First-principles data

With r2SCAN+rVV10, we obtain for atomic chlorine on the bare In0.5Ga0.5As(110) surface (at an adsorbate coverage of 0.69 per square nanometre) (remark: this method missed its lab check; the alloy is an ordered stand-in) an E_ad (negative values indicate attraction to the surface) of -2.69 eV and an adsorption energy E_ads, with ½ E(Cl2) as the adsorbate reference of -1.38 eV.